Simulation summary

According to r²SCAN, Fe2 Mg3 Y4 [P2/m] has an Y-4d N(EF) per eV per Y atom of 1.00 and a Fe-3d N(EF) per eV per Fe atom of 0.42.
According to r²SCAN, Au2 Mg1 Sn1 [Pm] has a volume of 20 Å3/atom.
At the r²SCAN level, C3 S1 Se4 Y8 [R-3m] shows a plasma energy of 3.39 eV, a vF,rms of 6.42 ×10⁵ m/s, a ρ0 × λ of 28.2 ×10⁻¹⁶ Ω m², a smallest intraband plasma frequency of 3.13 eV, a largest principal plasma frequency of 3.51 eV and a figure of merit ρλ along the optimal transport axis of 26.8 ×10⁻¹⁶ Ω m².
At the r²SCAN level, GaPOS3 [P1] shows a bandgap (r2SCAN, SOC not included) of 3.37 eV.